Calculated properties

We ran PET-OMat-S (machine-learned potential) on ordered V$_3$Al$_{0.5}$Ga$_{0.5}$ [P$\bar{4}$m2] ((001) plane strained biaxially by -1.5%, remaining dimensions unchanged) (remark: doubtful: this method may have relaxed the cell to another structure than the given one) and found that its total energy per atom referenced to zero strain is 7.194 meV/atom and its average in-plane normal stress (+ tensile, − compressive) is -5.799 GPa.
When α-tellurium dioxide [P4$_1$2$_1$2] (+2% axial strain along [001] at fixed cross-section) is calculated with SevenNet-0 (machine-learned potential), the total energy per atom referenced to zero strain is 0.937 meV/atom and the σ (uniaxial, tension positive) is 0.882 GPa.
We ran DFT-PBEsol on L10 NbIr (-2.4% isotropic strain within the (100) plane) (remark: doubtful) and found that its total energy per atom referenced to zero strain is 32.63 meV/atom.
We ran PET-OMat-S (machine-learned potential) on elpasolite Cs$_2$NaYBr$_6$ (-0.8% isotropic strain within the (001) plane) and found that its total energy per atom referenced to zero strain is 0.499 meV/atom and its average in-plane normal stress (+ tensile, − compressive) is -0.274 GPa.
We ran PET-MAD-S 1.6+D3(BJ) (machine-learned potential) on LaAg$_2$O$_4$ [I4$_1$/a] (+0.75% isotropic strain within the (001) plane) and found that its total energy per atom referenced to zero strain is 0.729 meV/atom and its average in-plane normal stress (+ tensile, − compressive) is 1.162 GPa.
When Ga$_7$P$_4$Sb$_3$ [R3m] (-1.5% isotropic strain within the (11$\bar{2}$0) plane) is calculated with PET-OMat-S (machine-learned potential), the total energy per atom referenced to zero strain is 4.335 meV/atom and the average in-plane normal stress (+ tensile, − compressive) is -1.898 GPa.
When rutile iridium oxide (under +2.25% shear between [100] and [001]) is calculated with PET-OMAD-S (machine-learned potential), the total energy per atom referenced to zero strain is 1.920 meV/atom and the tangential stress is 2.581 GPa.
When AgCuHgSnTe4 [I-4] (-1.5% uniaxial strain along [100]) is calculated with DFT-r2SCAN, the total energy per atom referenced to zero strain is 0.662 meV/atom and the σ (uniaxial, tension positive) is -0.420 GPa.
When Ti$_4$Mn$_3$Pd [P4/mmm] (uniaxial [110] strain of -1.6%) is calculated with SevenNet-l3i5 (machine-learned potential), the total energy per atom referenced to zero strain is 1.717 meV/atom and the σ (uniaxial, tension positive) is -2.489 GPa.
We ran MACE-MPA-0+D3(BJ) (machine-learned potential) on lithium hexahydridoplatinate(IV) (Li$_2$PtH$_6$) [Fm$\bar{3}$m] (uniaxial [110] strain of -1%) and found that its total energy per atom referenced to zero strain is 0.165 meV/atom and its σ (uniaxial, tension positive) is -0.667 GPa.
When LiH$_4$PCO$_3$ [P2$_1$/c] (uniaxial [010] strain of +2.4%) is calculated with SevenNet-0+D3(BJ) (machine-learned potential), the total energy per atom referenced to zero strain is 0.613 meV/atom and the σ (uniaxial, tension positive) is 0.896 GPa.
When ordered Hf$_{0.5}$Ti$_{0.5}$Si$_{0.5}$Ge$_{0.5}$ [P2$_1$/m] (+2.4% isotropic strain within the (001) plane) is calculated with CHGNet 0.3.0 (machine-learned potential), the total energy per atom referenced to zero strain is 6.573 meV/atom and the average in-plane normal stress (+ tensile, − compressive) is 2.537 GPa.
When ordered CdS$_{0.8}$Se$_{0.2}$ [R3m] (-0.5% isotropic strain within the (0001) plane) is calculated with Stillinger-Weber (force field), the total energy per atom referenced to zero strain is 0.499 meV/atom and the average in-plane normal stress (+ tensile, − compressive) is -0.657 GPa.
We ran PET-OMat-S+D3(BJ) (machine-learned potential) on ordered Hf$_{0.5}$Zr$_{0.5}$SnS$_4$ [P2/m] (under +6.75% shear between [100] and [010]) and found that its total energy per atom referenced to zero strain is 12.43 meV/atom and its tangential stress is 2.685 GPa.
We ran r2SCAN+D3(BJ) on ordered Ga$_{0.5}$Al$_{0.5}$Te$_{0.125}$Se$_{0.875}$ [P3m1] ((0001) plane strained biaxially by +1.5%, remaining dimensions unchanged) and found that its total energy per atom referenced to zero strain is 4.179 meV/atom and its average in-plane normal stress (+ tensile, − compressive) is 1.786 GPa.
When Mn$_6$GaGe [P4/mmm] (+2% isotropic strain within the (100) plane) is calculated with DFT-HSE06 (remark: doubtful), the total energy per atom referenced to zero strain is 4.977 meV/atom and the average in-plane normal stress (+ tensile, − compressive) is 2.338 GPa.
We ran EAM (force field) on MoNi$_7$ [P$\bar{6}$m2] (-0.5% isotropic strain within the (0001) plane) and found that its total energy per atom referenced to zero strain is 0.699 meV/atom and its average in-plane normal stress (+ tensile, − compressive) is -1.957 GPa.
We ran DFT (LDA) on ordered NiSi$_{0.25}$Ge$_{0.75}$ [Pm] ((010) plane strained biaxially by +3%, remaining dimensions unchanged) (remark: doubtful) and found that its total energy per atom referenced to zero strain is 24.89 meV/atom.
We ran PET-MAD-S 1.6+D3(BJ) (machine-learned potential) on C$_3$H$_3$N$_7$O$_3$ [P$\bar{1}$] (+0.8% isotropic strain within the (100) plane) and found that its total energy per atom referenced to zero strain is 0.113 meV/atom and its average in-plane normal stress (+ tensile, − compressive) is 0.198 GPa.
We ran PET-OMAD-S (machine-learned potential) on ordered In$_{0.6}$Al$_{0.4}$P$_{0.2}$Sb$_{0.8}$ [C2] (-3% isotropic strain within the (001) plane) and found that its total energy per atom referenced to zero strain is 13.48 meV/atom and its average in-plane normal stress (+ tensile, − compressive) is -2.417 GPa.
We ran SevenNet-l3i5 (machine-learned potential) on Cs$_2$CaZn$_2$S$_4$ [C2/m] (+2% axial strain along [010] at fixed cross-section) and found that its total energy per atom referenced to zero strain is 1.784 meV/atom and its σ (uniaxial, tension positive) is 1.010 GPa.
When Zn7S5SeTe [R3m] (+0.5% uniaxial strain along [0001]) is calculated with DFT-r2SCAN, the total energy per atom referenced to zero strain is 0.173 meV/atom and the σ (uniaxial, tension positive) is 0.676 GPa.
When W$_2$Co$_2$NiRh [C2] (+1.6% isotropic strain within the (001) plane) is calculated with DFT-r2SCAN (remark: doubtful), the total energy per atom referenced to zero strain is 10.66 meV/atom.
We ran DFT-PBEsol on ordered Ga$_{0.75}$Al$_{0.25}$As$_{0.75}$Sb$_{0.25}$ [R3m] ((0001) plane strained biaxially by +2.4%, remaining dimensions unchanged) and found that its total energy per atom referenced to zero strain is 12.63 meV/atom and its average in-plane normal stress (+ tensile, − compressive) is 3.395 GPa.
We ran DFT-PBEsol on MgLa$_2$GeO$_6$ [R$\bar{3}$] (-3% isotropic strain within the (0001) plane) (remark: doubtful: two programs disagree under PBEsol) and found that its total energy per atom referenced to zero strain is 24.16 meV/atom.
When C$_2$N$_4$O$_4$Te$_3$ [C2/c] (uniaxial [100] strain of +3%) is calculated with rVV10, the total energy per atom referenced to zero strain is 1.579 meV/atom and the σ (uniaxial, tension positive) is 0.970 GPa.
When Ga2AlB2N5 [Imm2] (+3.6% shear strain between [010] and [001]) is calculated with MACE-MPA-0+D3(BJ) (machine-learned potential), the total energy per atom referenced to zero strain is 6.590 meV/atom and the tangential stress is 6.738 GPa.
When zinc aluminum selenide (ZnAl$_2$Se$_4$) [R$\bar{3}$m] ((0001) plane strained biaxially by +3%, remaining dimensions unchanged) is calculated with MACE-MPA-0+D3(BJ) (machine-learned potential), the total energy per atom referenced to zero strain is 15.96 meV/atom and the average in-plane normal stress (+ tensile, − compressive) is 3.440 GPa.
We ran PET-OMAD-S (machine-learned potential) on AgPS [Pnma] (under +3% shear between [010] and [100]) and found that its total energy per atom referenced to zero strain is 0.540 meV/atom and its tangential stress is 0.282 GPa.
We ran MACE-MPA-0+D3(BJ) (machine-learned potential) on ordered In$_{0.625}$Ga$_{0.375}$Se [P3m1] (uniaxial [11$\bar{2}$0] strain of +2%) and found that its total energy per atom referenced to zero strain is 2.079 meV/atom and its σ (uniaxial, tension positive) is 1.159 GPa.
When CoIn$_6$ [P4/mmm] (uniaxial [100] strain of -2%) is calculated with PET-OMat-S (machine-learned potential), the total energy per atom referenced to zero strain is 1.029 meV/atom and the σ (uniaxial, tension positive) is -0.684 GPa.
We ran PET-OMat-S (machine-learned potential) on sodium selenate (Na$_2$SeO$_4$) [Cmcm] (uniaxial [010] strain of +0.75%) and found that its total energy per atom referenced to zero strain is 0.164 meV/atom and its σ (uniaxial, tension positive) is 0.464 GPa.